Computed values

LAK predicts that V_O in TiN(001)/m-ZrO2(010)/TiN(001) with 5.5 additional O/nm² (within the monoclinic ZrO2 layer, d = 4.4 Å from the electrode's outermost plane, interface 1, 4 Zr neighbours, 9.2×10¹³ cm^-2) (remark: one site in one model; only metastable here; only its sign was checked against measurements) has a ΔSBH for electrons (positive = increase in effective work function) of -0.23 eV.
r²SCAN predicts that Al at Hf's lattice site in an m-HfO2(010) stack between TiN(001) electrodes (within the monoclinic HfO2 layer, d = 3.3 Å from the electrode's outermost plane, interface 1, 7 O neighbours, 9.4×10¹³ cm^-2) (remark: one site in one model; only its sign was checked against measurements) has a ΔSBH for electrons (positive = increase in effective work function) of 0.07 eV.
LAK predicts that O on N's site in a stack of amorphous HfO2 between TaN(001) electrodes with 4.8 more O per nm² (d = 0.9 Å from the electrode's outermost plane, interface 1, 1 Hf + 5 Ta coordination, 8.0×10¹³ cm^-2) (remark: one site in one model; only its sign was checked against measurements) has a ΔSBH for electrons (positive = increase in effective work function) of -0.02 eV.
GGA-PBEsol gives H on the O site of o-Hf0.5Zr0.5O2 sandwiched between TiN(111) electrodes having 5.6 more O per nm² (d = 1.2 Å from the electrode's outermost plane, interface 2, 3 Ti + 1 Zr coordination, 6.3×10¹³ cm^-2) (remark: one site in one model; another form of the defect shifts it differently; the oxide holds a little charge at the Fermi level; only its sign was checked against measurements) a ΔSBH for electrons (positive = increase in effective work function) of -0.02 eV.